First-principles data

HSE06 (relaxed in HSE06) predicts that Cl on O's site in amorphous In2O3 (mean over sites) (remark: a learned potential made the glass; not checked against measurements; the sites that gave a value needn't be typical) has a reaction energy for filling the oxygen vacancy with ½Cl₂ (charge state +2 → +1, Fermi level at the CBM, negative if favorable) of -0.95 eV. TASK predicts that orthorhombic Al₃Ni₅ (Cmmm, No. 65) (axes labelled so that a is shorter than b) (remark: not checked against measurements) has a resistivity–mean free path product for transport along a, constant-λ approximation of 11.0 ×10⁻¹⁶ Ω m², a resistivity–mean free path product for transport along b, constant-λ approximation of 17.9 ×10⁻¹⁶ Ω m², a (ρ₀λ)_c, constant mean free path of 10.9 ×10⁻¹⁶ Ω m² and an orientation-averaged ρ₀λ figure of merit in the constant-mean-free-path approximation of 12.6 ×10⁻¹⁶ Ω m². RPBE//rev-vdW-DF2 gives the NiSi(111) surface reaction SiHN(C(CH₃)(NCH(CH₃)₂))(CH(CH₃)₂) → iPr-amd + SiH (Ni/Si termination, all species adsorbed) (iPr-amd: N,N'-diisopropylacetamidinate) (remark: not checked against measurements; the surface itself rearranges) a ΔE_r (each adsorbed species calculated separately) of -0.53 eV. hybrid DFT (HSE06) gives Hᵢ in AlAs (charge state +1) (remark: rough, as an atom is too loosely held to be harmonic) a spring constant for stretching between hydrogen and the closest arsenic atom of 13.5 eV/Å², a spring constant for stretching between hydrogen and the closest aluminum atom of 1.2 eV/Å², a H–Al stretching force constant for the 2nd to 3rd nearest Al atoms of 0.1 eV/Å², a H–Al stretching force constant for the 4th nearest Al atom of 0.0 eV/Å², a H–As stretching force constant for the 2nd nearest As atom of 0.5 eV/Å² and a H–As stretching force constant for the 3rd to 4th nearest As atoms of 0.5 eV/Å².